Simulation summary

Cu$_{6}$Ru$_{6}$Nb$_{3}$Ir (P3m1) | DFT-LDA (remark: doubtful: it includes the strain energy of another functional's geometry) | Cu$_{3}$Ru$_{3}$Ir$_{2}$–Cu$_{3}$Ru$_{3}$Nb$_{2}$ mixing energy (P-3m1 endmembers as reference): 17.88 meV/atom